Calculated properties

[RPBE] regular Al-O bond near the interface of orthorhombic HfO2(100) on amorphous Al2O3, 1.1 Å into the amorphous Al2O3 from interface 1, total charge 0, reaction: Al-O + H2 → Al-H + H-O (remark: one path at one site in one model; may include a change elsewhere in the stack; not checked against measurements): IS energy referenced to the separated reactants, neutral site and gas-phase H2 = 2.36 eV, final-state energy on the reaction path, measured from the unreacted neutral site and isolated H2 = 2.48 eV
[r2SCAN] regular Zr–O bond near the interface between amorphous Al2O3 and amorphous ZrO2 on top of it, 1.3 Å into the amorphous ZrO2 from interface 1, total charge 0, reaction: Zr-O + H2 → Zr-H + H-O (remark: one path at one site in one model; not checked against measurements): IS energy referenced to the separated reactants, neutral site and gas-phase H2 = 1.14 eV, apparent activation energy relative to the separated neutral site and gas-phase H2 = 1.52 eV, final-state energy on the reaction path, measured from the unreacted neutral site and isolated H2 = 0.76 eV